Calculated properties

We ran HSE06 on r2SCAN+rVV10 geometries on tetragonal (P42/nmc) HfO2 with Sc on 12.5% of the cation sites and compensating vacancies on 3.12% of the O sites (clamped to the polar phase's (001) plane at 0% biaxial strain, in its own lowest orientation, one quasi-random Hf28Sc4O62 cell) (remark: the same calculation in r2SCAN+rVV10 missed its lab check; the tetragonal cell is distorted, and is tetragonal only on average) and found that its ΔE relative to the polar Pca2_1 film is 12.3 meV per formula unit. When the reaction O-SiH2(NMe2)* + NH3 → O-SiH2(NH2)* + HNMe2 (co-reactant's ligand exchange; following O-H* + SiH2(NMe2)2 → O-SiH2(NMe2)* + HNMe2; the grafted Si is bonded to one O of the surface) on α-cristobalite SiO2(101) with 4.9 single silanols per nm² (1.63 nm² cell) is calculated with transition-state theory on HSE06-D3(BJ)//r2SCAN+rVV10 with a ωB97M-V cluster correction (remark: r2SCAN+rVV10 missed its lab check on barriers; a higher saddle may lie on the way), the lg(k/s⁻¹) for passage over the barrier from the adsorbed state at 300 °C is 3.2 and the lg(k/s⁻¹) for passage over the barrier from the adsorbed state at 400 °C is 4.2. When the band of the Si-H stretch of SiH2 bonded to N and O (the lower in wavenumber of 2 such; one mode per cell) at the reacting site before the step O-SiH2(NEt2)* + H2O → O-SiH2(OH)* + HNEt2 (earlier: SiH2(NEt2)2 binds at O-H and loses NEt2 as HNEt2) on amorphous InGaZnO4 with 6.9 OH per nm² (1.2 nm² cell) is calculated with rev-vdW-DF2 (remark: one small patch, and a learned potential made the glass), the average length of the stretching bonds is 1.507 Å. We ran r2SCAN-D4//ωB97X-D3(BJ) on an intermediate of the gas-phase ligand exchange IrCl3 + SiH2Cl2 → IrHCl2 + SiHCl3 (triplet, whose only reacting bonds are the old Ir-Cl and the new Ir-H) (remark: not checked against measurements; strong spin-orbit coupling is left out) and found that its H(298 K) − ΣH(free reactants, 298 K) is -128.2 kJ/mol. When an O atom (bonded to 2 In and 2 Zn at 1.92 to 2.22 Å) in amorphous indium zinc oxide with an atomic In:Zn ratio of 1:2 (pristine, quenched model 3) is calculated with LAK on r2SCAN geometries (remark: such values missed their lab check; a learned potential made the glass), the ¹⁷O quadrupole coupling constant (C_Q) is -1.43 MHz. When O bound to the N vacancy in hexagonal Ti2AlN (space group P63/mmc, #194) (oxygen with 6 Ti in its first coordination shell) is calculated with DFT (r2SCAN), the shortest O-Ti interatomic distance is 2.11 Å and the O–vacancy distance (vacancy on the nearest ideal N site) is 0.00 Å. We ran RPBE//rev-vdW-DF2 on the formation of 2 H* from H2* on Ir(211) carrying 2.2 EtCp groups/nm² (periodic surface cell of 1.82 square nanometres) (remark: the saddle is mainly another motion than the bond's breaking; the clean surface's cell may differ in width; the clean surface's value is doubtful) and found that its change in apparent activation energy relative to the clean surface, both measured from the gas phase is 0.02 eV. We ran DD-r2SCAN + one-dimensional multiphonon theory with HSE06 coupling on Co_Ga in beta-Ga2O3 (space group C2/m, #12) (at the Ga site with 6 O neighbors (average distance 2.00 Å), spin moment 2 μB in the 0 charge state and 3 μB in the -1 charge state, with the 0 charge state in a metastable structure) (remark: a lower electronic state was found; other routes probably dominate; depends on where the coupling is taken; such values missed their lab check badly, and real capture can be far faster) and found that its electron-capture cross section of the 0 charge state at room temperature, direct multiphonon process is 8.1e-23 cm². We ran hybrid DFT (HSE06) on a Cu_Zn-Si_Zn pair in wurtzite ZnO (lowest-energy configuration for each charge state) (remark: a doubtful electronic state; not checked against measurements) and found that its CTL (+2/+1) referenced to the valence band edge, cell volume changed hydrostatically by -1.5% is 1.837 eV, its CTL (+2/+1) referenced to the valence band edge, cell volume changed hydrostatically by +1.5% is 1.860 eV, its (+2/+1) charge transition level above the VBM at +2% biaxial strain in the (001) plane is 1.970 eV, its Fermi level above EV at which the stable charge state changes between +2 and +1, for the lowest-energy defect orientation at -1% strain under uniaxial stress along [100] is 1.811 eV and its Fermi level above EV at which the stable charge state changes between +2 and +1, for the lowest-energy defect orientation at +1% strain under uniaxial stress along [100] is 1.833 eV. We ran LAK on r2SCAN geometries on an In atom (bonded to 6 O; to 5 O without the defect; 2.86 Å from the defect) at an O vacancy holding two H (charge +2; as one H on metal and a hydroxyl; the missing O was bonded to 1 In and 2 Ga; nearest metals Ga at 1.8 Å, Ga at 1.9 Å, In at 2.3 Å, Ga at 3.1 Å and Ga at 3.3 Å) in amorphous indium gallium oxide with an atomic In:Ga ratio of 1:5 (remark: such values missed their lab check, which had only other elements; a learned potential made the glass) and found that its ¹¹⁵In quadrupole coupling C_Q (eQV_zz/h) is -184 MHz. When the ligand transfer F* + HCOOH → HCOO* + HF, which hands HCOO to a top Hf atom (originally bonded to 6 F) on (100) HfF4 surface (in-plane supercell area: 1.52 nm2) is calculated with r2SCAN+rVV10 (remark: not checked against measurements; the product has a lower form), the ΔE_rxn (separated reactants → separated products) is 0.01 eV and the desorption energy (E_des) of the gas-phase product is 1.21 eV. We ran transition-state theory on rev-vdW-DF2//r2SCAN+rVV10 on the etch step (*Ge)2(*GeH)Ge(OH) + HF(g) → (*Ge)2GeF(OH) + *GeH2 (HF breaking the Ge-Ge dimer bond) on (100)-oriented germanium (2×1 surface, 1 OH + 1 H on each dimer, all OH on one side of the dimer row) (reactive Ge, pre-reaction bond lengths O 1.80, Ge 2.44, Ge 2.45, Ge 2.51 Å, 2.51 Å bond broken, 1.28 nm² supercell) (remark: r2SCAN+rVV10 missed its lab check on barriers) and found that its log10 of the forward rate per vacant site (s⁻¹) from the gas at a reactant partial pressure of 1 Torr and 250 °C is -4.3, its log10 of the forward rate per vacant site (s⁻¹) from the gas at a reactant partial pressure of 1 Torr and 600 °C is -1.2, its log10 of the rate constant in s⁻¹ for passage from the adsorbed state through the TS at 25 °C is -12.3, its log10 of the rate constant in s⁻¹ for passage from the adsorbed state through the TS at 250 °C is -1.2 and its log10 of the rate constant in s⁻¹ for passage from the adsorbed state through the TS at 600 °C is 4.8. We ran LAK on r2SCAN geometries on an In atom (bonded to 6 O; 2.92 Å from the defect) at interstitial H (charge -1; as a hydroxyl; nearest metals Zn at 2.5 Å, Zn at 2.5 Å, Zn at 2.6 Å, Zn at 2.7 Å and In at 2.9 Å) in amorphous indium zinc oxide with an atomic In:Zn ratio of 1:5 (remark: such values missed their lab check, which had only other elements; a learned potential made the glass; it may ionize in a larger cell; metals trap two of the electrons, and in HSE06 such forms are almost never as stable as charge +1; includes a lasting rearrangement of the glass) and found that its ¹¹⁵In quadrupole coupling C_Q (eQV_zz/h) is -143 MHz. When a surface Co atom (bonded to 9 Co, and to Si of the adsorbate; level with the adsorbate-free surface's top heavy atom) beside the adsorbed product of the step SiH3(NiPr2) → SiH3* + NiPr2* on bare Co(0001) (coverage 1.19 per nm²) is calculated with RPBE ΔSCF on r2SCAN+rVV10 geometries (remark: its lab check passed, but had no case like this; its calibration, in a metal, may not carry over; the product may have lower forms; about the mean of a spin-split line), the binding energy of the Co 2p3/2 photoemission line (zero at the Fermi level, calibrated using one measured line) is 778.25 eV. We ran r2SCAN ΔSCF on r2SCAN+rVV10 geometries on a B atom (bonded to 3 F, and to N of the surface) of intact adsorbed BF3 on TiN(111) slab capped by a complete layer of NH in place of the next N plane (coverage 1.08 × 10¹⁴ cm⁻²) (remark: its lab check passed, but had no case like this; an idealized termination) and found that its binding energy of the B 1s photoemission line (zero at the Fermi level, calibrated using one measured line) is 193.29 eV. When •Ge(Ge)_3 with added OH near the interface between HfO2 and Ge(001) (depth 0.6 Å in the Ge, lower (001) face against HfO2, interface 2) is calculated with hybrid DFT (HSE06) (remark: one site in one model; a metastable level; a lower structure may be missing; the passivant also bonds to other atoms; the passivant doesn't stay bonded at the defect; the defect moves or rebonds away from this site; this method missed its lab check), the Fermi energy relative to the Ge VBM at which charge states -1 and -2 are equally stable is 0.47 eV. We ran optB86b-vdW on a heterobilayer of HfSSe over GaSe, AbbA CbA stacked, with the HfSSe layer's Se, Hf and S planes in that order going up (registry given bottom first, anions in caps, strained to a shared lattice constant a) (remark: not checked against measurements) and found that its VBM relative to the vacuum level above is -5.873 eV and its CBM energy referenced to the top-surface vacuum level is -5.118 eV. We ran harmonic transition-state theory on r2SCAN+rVV10//rev-vdW-DF2 on the reaction AlH3(N(CH3)3)* → AlH3* + N(CH3)3* on Al/Sc-terminated Al3Sc(111) precovered with 2.5 Me-amd per nm² (2.03 nm² cell, Me-amd: N,N'-dimethylacetamidinate) (remark: the same calculation in rev-vdW-DF2 missed its lab check on clean surfaces' barriers; the layer rearranges into a higher form than its reference, and a lower one may exist; it may split as it lands; only an estimate, as no saddle converged; may be too fast, as any rise to the separated fragments isn't counted) and found that its log10 of the rate constant of the forward reaction in s⁻¹ at 200 °C is 8.4, its log10 of the rate constant of the forward reaction in s⁻¹ at 300 °C is 9.4 and its log10 of the rate constant of the forward reaction in s⁻¹ at 400 °C is 10.1. We ran PBEsol on r2SCAN+rVV10 geometries on an unsupported 6-cation-layer Hf0.5Zr0.5O2 (001) slab cleaved from the tetragonal P42/nmc phase (Miller indices referred to a 3.6 × 3.6 × 5.2 Å cell, alternating Hf and Zr planes, under -1.5% biaxial strain, clean surfaces) (remark: not checked against measurements; it may have no barrier to the lower form; only metastable) and found that its surface energy γ (mean of both faces, relative to the equally strained crystal) is 1.36 J/m^2, its ΔE vs. unstrained bulk m-phase (P21/c) is 483.0 meV per cation and its magnitude of the vacuum-level step across the film is 0.00 eV. We ran DD-PBE0 on HSE06 geometries on a Ga_Al-S_N pair in wurtzite AlN (space group P63mc, #186) (charge 0, spin 1/2, about Cs symmetry, nucleus: N with 3 Al at 1.86 to 1.88 Å and 1 Ga at 1.97 Å, 1.97 Å from the atom with the most spin) and found that its ¹⁴N isotropic hyperfine coupling constant is 39.2 MHz, its dipolar hyperfine coupling T of ¹⁴N (A∥ = A_iso + 2T) is 2.74 MHz, its ¹⁴N nuclear quadrupole coupling constant is 0.95 MHz and its ∫(ρ↑ − ρ↓) dV over the atom's Voronoi cell is 0.066 electrons. When the gas-phase protolysis Rh(C2H4)2(acac) + HBr → Rh(C2H4)2Br + Hacac (Hacac: acetylacetone (enol), acac: acetylacetonate) is calculated with transition-state theory with Eckart tunneling on r2SCAN-D4//ωB97X-D3(BJ) (remark: the same calculation in ωB97M-V missed its lab check on rates), the decadic logarithm of the reaction rate constant in cm³ per molecule per second at 100 °C in the high-pressure limit is -14.5, the decadic logarithm of the reaction rate constant in cm³ per molecule per second at 200 °C in the high-pressure limit is -14.2, the decadic logarithm of the reaction rate constant in cm³ per molecule per second at 300 °C in the high-pressure limit is -14.0 and the decadic logarithm of the reaction rate constant in cm³ per molecule per second at 400 °C in the high-pressure limit is -13.9. When a neutral Pb atom on Si's site in Br-passivated Si(001)-(2×1) (2.36 nm² simulation cell) is calculated with r2SCAN+rVV10, the mean distance from lead in the sixth atomic layer to its bonded host neighbours is 2.58 Å and the average length of the Pb–host bonds in the ninth atomic layer is 2.57 Å. When a Ga vacancy near the interface of SiO2 on the polar faces of Al0.25Ga0.75N (5.8 Å into the Al0.25Ga0.75N from interface 1, the metal face, (0001), of Al0.25Ga0.75N against SiO2, at a site bonded to 4 N) is calculated with hybrid DFT (HSE06) (remark: one site in one model; the defect moves or rebonds away from this site), the total spin magnetisation in charge state +3 is 0.00 μB and the d_min(N–N) across the vacancy, q = +3 is 1.25 Å. We ran r2SCAN+rVV10 on the reaction Cu(acnac)* + Cl* + Hacnac(g) → Cu(acnac)2* + HCl(g) (acnac = 4-iminopent-2-en-2-olate) at a top Cu atom (originally bonded to 4 Cl) on (001) CuCl2 surface (in-plane supercell area: 1.67 nm2) (remark: not checked against measurements; a lower magnetic state may exist; a state is an ion pair, not a neutral adsorbed molecule; a state may be metastable; an electron also moves, which the equation doesn't show; its electronic state is in doubt) and found that its ΔE_rxn for the ligand-uptake step is 0.01 eV. When the cleavage of the Si–N bond of the silicon nitride cluster model Si(NH2)3-NH2 by NH3 in aqueous solution (1 M etchant, 3 more waters treated explicitly, associative channel) is calculated with PBE0-D3(BJ)/SMD//B3LYP-D4 (remark: this method missed its lab check; in ωB97M-V/SMD it lies below a neighboring minimum, so is no barrier from that side), the Gibbs free energy of the fourth transition state (Si-N bond cleavage) relative to the separated reactants at 25 °C is 51.1 kJ/mol. We ran hybrid DFT (HSE06) on a Mg_In-Zr_In pair in bixbyite In2O3 (space group Ia-3, #206) (charge +1, spin 1/2, on the In site with 6 O at a mean 2.18 Å and the In site with 6 O at a mean 2.19 Å, about C1 symmetry, nucleus: O with 4 In at 2.13 to 2.32 Å, 2.66 Å from the atom with the most spin) and found that its atomic p spin population ρp (PAW sphere) is 0.105 electrons. When gaseous BiI2 (name: bismuth diiodide) is calculated with binary-encounter-Bethe (BEB) theory on Hartree-Fock orbitals with an ωB97M-V threshold (remark: this method missed its lab check), the maximum of the total ionization cross section σ_ion(E) for electron collisions is 15.6 Å². We ran r2SCAN-D4/SMD//B3LYP-D4 on the aqueous cleavage of the Si-O bond of Si(CH3)(OH)2-OSiH3 (a cluster model of a low-k organosilicate) by F⁻ (1 further explicit water, etchant at 1 mol/L, associative path) (remark: this method missed its lab check; with so few waters the barrier may be far off) and found that its activation free energy at 25 °C (largest rise from the reactants or any earlier minimum) is 41.9 kJ/mol and its log10(k_Eyring/s⁻¹) per bond at 25 °C with 1 mol/L etchant is 5.5. When Ar_i in ceria (CeO2) is calculated with hybrid DFT (HSE06) (remark: the guest may have taken a host atom's site; this charge state isn't settled), the d_min(Ar–O), q = +2 is 2.54 Å. We ran r2SCAN molecular dynamics on one impact of a neutral 50 eV Kr atom on fluorinated monoclinic HfO2(-111) surface with 18.3 F atoms per nm² (normal incidence, impact parameter 1.14 Å to F (1.0 Å above the top) and 1.30 Å to Hf (0.5 Å below the top), slab at 0 K) (remark: one trajectory, not a mean) and found that its kinetic energy of the retained atoms at the end of the 550 fs run is 9.50 eV, its final ΔE_pot (t = 550 fs) is 14.34 eV and its heat carried away to the surrounding material via damping during the entire 550 fs simulation is 23.62 eV. We ran HSE06-D3(BJ)//r2SCAN+rVV10 on the reaction Ga(THF)* + 3 F* → Ga vacancy + GaF3(THF)(g) at a top Ga atom (originally bonded to 5 F) on GaF3(01-12) slab at its fivefold-coordinated site (in-plane supercell area: 2.01 nm2) (remark: not checked against measurements) and found that its desorption energy (E_des) of the etch product is 4.60 eV. We ran HSE06 ΔSCF on an O atom (bonded to 1 Si at 1.57 Å and 1 Hf at 2.00 Å with an angle of 152°; 3.1 Å from the defect's centre; 1.5 Å into the amorphous SiO2 from the interface) at an O vacancy with added 2 H (charge -2; 1.2 Å into the monoclinic HfO2 from the interface) in a stack of interface model of monoclinic HfO2(001) on a-SiO2 (remark: atoms' shifts narrowly missed their lab check; one small model of the interface; includes this model's interface dipole) and found that its ΔEB(O 1s) relative to the average inside defect-free monoclinic HfO2 is -0.79 eV.